{"compound": "Al at the Σ3 [11̄0] symmetric tilt grain boundary with (111) boundary plane in bcc Mo", "system": "substitutional (Mo replaced), solute loading 2.91 atoms per nm²", "method": "LAK + Landauer transport", "remark": "the same calculation in r2SCAN missed its lab check on pure metals' clean boundaries; may not be converged", "RA_doped − RA_clean [fΩ m²]": 0.189, "ASR (area-specific resistance) [fΩ m²]": 0.996, "mean electron reflectance [%]": 53.7, "area-normalised Landauer conductance, G/A [×10¹⁵ S/m²]": 0.5385}
{"compound": "Cl at the Σ = 9 (221)[11̄0] symmetric tilt grain boundary in fcc Cu", "system": "substitutional (Cu replaced), solute loading 5.21 atoms per nm²", "method": "LAK + Landauer transport", "remark": "the same calculation in r2SCAN missed its lab check on pure metals' clean boundaries; the solute changed the boundary's structure", "RA_doped − RA_clean [fΩ m²]": 0.742, "ASR (area-specific resistance) [fΩ m²]": 0.995, "mean electron reflectance [%]": 53.1, "area-normalised Landauer conductance, G/A [×10¹⁵ S/m²]": 0.5337}
{"compound": "C guest atoms at the symmetric (112̄2)[11̄00] tilt boundary of hcp Ru", "system": "interstitial impurity, 4.23 impurity atoms per nm²", "method": "LAK + Landauer transport", "remark": "the same calculation in r2SCAN missed its lab check on pure metals' clean boundaries; may not be converged", "RA_doped − RA_clean [fΩ m²]": 0.017, "ASR (area-specific resistance) [fΩ m²]": 0.410, "mean electron reflectance [%]": 40.8, "area-normalised Landauer conductance, G/A [×10¹⁵ S/m²]": 0.9956}